DFT results

| formula | space group | case | functional | remark | result |
|---|---|---|---|---|---|
| Ni4ZnO5 | C2/m | neutral Zn-on-Ni antisite (site 1 of 2), 30-atom cell, from the pure elements | HSE06 | not the ground state; doubtful: it includes the strain energy of another functional's geometry | E_form 0.10 eV |
| Nb2Pt(101) slab | I4/mcm, tetragonal | film thickness 8.0 Å | HISS | - | workfunction 4.30 eV |
| PtAu2 | P-3m1 | (10-11) surface, 11.6 Å film | EAM (force field) | - | specific surface energy 0.86 J/m^2 |
| IrGe4 | P3121, trigonal | Ag(Ge) (site 1 of 3), 1 in every 24 substituted | PBEsol | - | density of states within about 0.4 eV of the Fermi energy 0.285 states/eV per atom |